Simulation summary

r²SCAN run on monoclinic gallium(III) oxide, point defect As_O, threefold (two tetrahedral Ga neighbors) O site, charge -1, As relaxed off the site finished: off-centre shift of arsenic relative to the lattice site = 0.63 Å